First-principles data

Formula	Symmetry	lab value	Functional	Transverse speed of sound in a polycrystal [km/s]	Elastic Debye temperature [K]
NaSb3O4Br2	Amm2	-	DFT (PBEsol)	2.237	284.3
Sc3FeS6	R-3	-	DFT (PBEsol)	2.739	344.3
Bi2ScS4Cl	C2/m	-	r2SCAN meta-GGA	1.955	224.2
U	Cmcm	transverse speed of sound 1940 m/s, or 1.94 km/s (293 K), Debye temperature 300 K (orthorhombic (α), 298 K, calorimetric)	DFT (PBEsol)	2.476	304.7